Q: What does PBE0-D3(BJ) give for the gas-phase reaction Nb(N(CH3)2)5 → Nb(N(CH3)2)4 + N(CH3)2 (remark: not checked against measurements)?
A: The heat of reaction, ΔH, at 298 K is 199.0 kJ/mol and the entropy change on reaction at a temperature of 298 K and a pressure of 1 bar is 216 J/(mol K).

Q: What does r²SCAN give for an O atom (bonded to 4 In; 3.06 Å from the defect) at an O vacancy holding one H (charge +1; as H on metal; the missing O was bonded to 3 In; nearest metals In at 2.0 Å, In at 2.3 Å, In at 2.4 Å, In at 3.1 Å and In at 3.6 Å) in amorphous phase of In-Ga-Zn-O with 10:1:1 cation stoichiometry (remark: such values missed their lab check; a learned potential made the glass; the sign means little, as η is near 1)?
A: The ¹⁷O quadrupole coupling constant (C_Q) is -2.65 MHz and the η (EFG) is 0.92.

Task: estimate the PBEsol + Boltzmann transport result for carbon adsorption system on bcc molybdenum (110) with one adsorbed atom per cell (112 Å² surface cell) (remark: the same calculation in r2SCAN missed its lab check).
Answer: diffuse scattering fraction 1 - p (0 for specular scattering) 0.388, excess resistivity × film thickness per surface, thick-film limit, mean over current directions 3.98 μΩ cm nm, resistivity size-effect coefficient per surface, Δρ × t, thick-film limit, transport along [001] 4.81 μΩ cm nm, resistivity size-effect coefficient per surface, Δρ × t, thick-film limit, transport along [1-10] 3.14 μΩ cm nm, σd (diffuse scattering, per defect) 31.4 Å² and excess ρ·t over the clean surface for a normalized defect density of 1 nm⁻² 3.22 μΩ cm nm

Q: What does transition-state theory on HSE06-D3(BJ)//r2SCAN+rVV10 give for the reaction N-AlEt2* + NH3 → N-AlEt(NH2)* + C2H6 (co-reactant's ligand exchange; following N-H* + AlEt3 → N-AlEt2* + C2H6; the grafted Al is bonded to one N and one NH2 of the surface) on AlN(10-10), with one NH2 on each top Al and one H on each top N (0.93 nm² cell) (remark: r2SCAN+rVV10 missed its lab check on barriers; a higher saddle may lie on the way)?
A: The log k (base 10, s⁻¹) referenced to the adsorbed state, T = 300 °C is -0.2 and the log k (base 10, s⁻¹) referenced to the adsorbed state, T = 400 °C is 1.6.

Q: What does harmonic transition-state theory on r2SCAN+rVV10//rev-vdW-DF2 give for the elementary step BH2Cl* + * → BHCl* + H* on Ni(111) (remark: the same calculation in rev-vdW-DF2 missed its lab check on barriers)?
A: The log10 kf(200 °C) in s⁻¹ is 10.9, the log10 kf(300 °C) in s⁻¹ is 11.4, the log10 kf(400 °C) in s⁻¹ is 11.8, the lg(k_rev/s⁻¹) at 300 °C, site-normalised, unit coverages is 10.2 and the log10 of the reactive sticking probability at 300 °C is 0.0.

Q: What does LAK on r2SCAN geometries give for an O atom (bonded to 3 In; 2.89 Å from the defect) at interstitial H (charge +1; as a hydroxyl; nearest metals Ga at 2.4 Å, Ga at 2.6 Å, In at 2.7 Å, In at 2.8 Å and Ga at 2.9 Å) in melt-quenched amorphous InGaZnO4 (quench rate 270 K/ps) (remark: such values missed their lab check; a learned potential made the glass)?
A: The ¹⁷O quadrupole coupling constant (C_Q) is 3.98 MHz.

Task: estimate the r2SCAN+rVV10 result for an antiparallel bilayer of H-MoTe2 with its upper layer shifted 5/6 of the cell's long diagonal from AbA AcA stacking (sites lettered from the bottom, anions in capitals, AbA BaB is at 1/3) (remark: not checked against measurements).
Answer: relative stacking energy (AbA BaB set to zero) 67.49 meV per unit cell and interlayer separation measured between the facing planes of atoms 4.001 Å

Q: What does rev-vdW-DF2 give for substitutional P on one Si site 1.9 Å below the Si-terminated PtSi(011) surface (axes b < a < c) (remark: this method missed its lab check on pure metals)?
A: The reaction energy of P-for-Si substitution by PH3 gas, with 3/2 H2(g) and solid Si as by-products is 0.48 eV and the segregation energy ΔE_seg referenced to a like site 5.1 Å beneath the surface (negative values favour this site) is -0.17 eV.